formula & space group & case & functional & remark & result \\
\hline
Si & - & tellurium-gold pair (Te(Si)–Au(Si)), charge +1, spin 1, about C3v symmetry, nucleus: Si with 4 Si at 2.35 to 2.36 Å, 7.71 Å from the atom with the most spin, mean of 6 alike & PBEsol on HSE06 geometries & the ground state is unsure & net spin within the atom's Voronoi cell 0.016 electrons \\
zircon-type HfSiO₄ & - & manganese substitutional on hafnium (Mn(Hf)), charge 0, spin 3/2, about C2v symmetry, nucleus: Hf with 8 O at 2.09 to 2.27 Å, 3.47 Å from the atom with the most spin, mean of 2 alike & PBEsol on HSE06 geometries & - & net spin within the atom's Voronoi cell 0.001 electrons \\
HfZrO₄ & Pc & yttrium-nitrogen pair (Y(Zr)–N(O)), polar orthorhombic phase, Hf and Zr in alternate (001) planes, charge +1, spin 1/2, on the O site with 2 Hf and 1 Zr at a mean 2.11 Å, about C1 symmetry, nucleus: Y with 7 O at 2.15 to 3.02 Å and 1 N at 2.62 Å, part of the defect, 2.62 Å from the atom with the most spin & DD-PBE0 on HSE06 geometries & - & net spin within the atom's Voronoi cell 0.022 electrons \\
monoclinic HfO₂ & - & hydrogen-tungsten pair (Hᵢ–W(Hf)), charge +1, spin 1, about C1 symmetry, nucleus: Hf with 7 O at 2.04 to 2.25 Å, 3.36 Å from the atom with the most spin, the lower in isotropic coupling's size of 2 such & DD-PBE0 on HSE06 geometries & - & net spin within the atom's Voronoi cell 0.004 electrons \\
rutile TiO₂ & P4₂/mnm & palladium substitutional on titanium (Pd(Ti)), charge +1, spin 1/2, about C1 symmetry, nucleus: Ti with 6 O at 1.82 to 2.19 Å, 2.19 Å from the atom with the most spin & r2SCAN on HSE06 geometries & a lower, rearranged state exists & net spin within the atom's Voronoi cell -0.017 electrons \\
sinoite (Si₂N₂O) & - & phosphorus-carbon pair (P(Si)–C(N)), charge +1, spin 1/2, about C1 symmetry, nucleus: P with 1 O at 1.56 Å, 2 N at 1.63 to 1.65 Å and 1 C at 1.73 Å, part of the defect, 1.73 Å from the atom with the most spin & HSE06 & - & net spin within the atom's Voronoi cell 0.018 electrons; s contribution to the site's PAW-sphere spin magnetisation -0.004 electrons; p contribution to the site's PAW-sphere spin magnetisation -0.008 electrons; d contribution to the site's PAW-sphere spin magnetisation 0.014 electrons \\
4H-SiC & P63mc & vanadium (V, which isn't a vacancy) on Si's site next to interstitial H, 4H polytype, charge -2, spin 1, on the quasi-cubic site of Si, about Cs symmetry, nucleus: V with 1 H at 1.70 Å and 4 C at 2.05 to 2.10 Å, part of the defect and with the most spin & DD-PBE0 on HSE06 geometries & - & net spin within the atom's Voronoi cell 1.775 electrons \\
InP & - & hydrogen-boron pair (Hᵢ–B(In)), charge 0, spin 1/2, about C3v symmetry, nucleus: P with 1 H at 1.94 Å and 3 In at 2.54 Å, with the most spin & HSE06 & this charge is never the stable one & net spin within the atom's Voronoi cell 0.536 electrons; s contribution to the site's PAW-sphere spin magnetisation 0.027 electrons; p contribution to the site's PAW-sphere spin magnetisation 0.310 electrons; d contribution to the site's PAW-sphere spin magnetisation -0.001 electrons \\
GaAs & - & osmium substitutional on gallium (Os(Ga)), charge 0, spin 1/2, about C3v symmetry, nucleus: As with 4 Ga at 2.45 Å, 6.12 Å from the atom with the most spin, mean of 3 alike & PBEsol on HSE06 geometries & sensitive to the k-mesh & net spin within the atom's Voronoi cell 0.011 electrons \\
wurtzite AlN & P63mc & Cr on Al's site, charge +2, spin 1/2, about Cs symmetry, nucleus: Cr with 4 N at 1.79 to 1.81 Å, part of the defect and with the most spin & DD-PBE0 on HSE06 geometries & - & net spin within the atom's Voronoi cell 1.077 electrons \\
hexagonal La2O3 & P-3m1 & N on O's site next to interstitial H, charge +1, spin 1/2, on the O site with 6 La at a mean 2.73 Å, about C1 symmetry, nucleus: La with 6 O at 2.28 to 2.69 Å, 1 H at 2.52 Å and 1 N at 2.91 Å, 2.91 Å from the atom with the most spin & DD-PBE0 on HSE06 geometries & this charge is never the stable one & net spin within the atom's Voronoi cell 0.005 electrons \\
wurtzite GaN & P63mc & Fe on Ga's site next to O on N's site, charge +1, spin 5/2, about Cs symmetry, nucleus: Fe with 3 N at 1.94 Å and 1 O at 2.03 Å, part of the defect and with the most spin & PBEsol on HSE06 geometries & - & net spin within the atom's Voronoi cell 3.845 electrons \\